{"compound": "orthorhombic Al2NiMg", "space_group": "Cmcm", "method": "DFT-r2SCAN", "net magnetic moment μ [μB/atom]": 0.00}
{"compound": "tetragonal Ba4Sb5Br2", "space_group": "I4/mmm", "method": "optB86b-vdW", "net magnetic moment μ [μB/atom]": 0.00}
{"compound": "trigonal Pb3TlRb2F9", "space_group": "P31m", "method": "DFT-PBEsol", "net magnetic moment μ [μB/atom]": 0.00}
{"compound": "trigonal BiBeSrH", "space_group": "P3m1", "method": "r2SCAN+rVV10", "net magnetic moment μ [μB/atom]": 0.00}
{"compound": "orthorhombic barium magnesium fluoride (BaMgF4)", "space_group": "Cmc21", "method": "DFT-r2SCAN", "net magnetic moment μ [μB/atom]": 0.00}
{"compound": "hexagonal BeZrB", "space_group": "P-6m2", "method": "r2SCAN+rVV10", "net magnetic moment μ [μB/atom]": 0.00}
{"compound": "rhombohedral BiLiSe2", "space_group": "R-3m", "method": "DFT-PBEsol", "net magnetic moment μ [μB/atom]": 0.00}
{"compound": "monoclinic TaCoTe2", "space_group": "P21/c", "method": "r2SCAN+rVV10", "net magnetic moment μ [μB/atom]": 0.00}